α-quartz SiO2 (P3221), C on O's site next to Ge on Si's site, charge -1, spin 1/2, about C1 symmetry, nucleus: Ge with 3 O at 1.78 Å and 1 C at 1.82 Å, part of the defect, 1.82 Å from the atom with the most spin
functional: PBEsol on HSE06 geometries
⁷³Ge quadrupolar coupling constant: 68.8 MHz
integrated spin magnetization in the atom's Voronoi volume: 0.035 electrons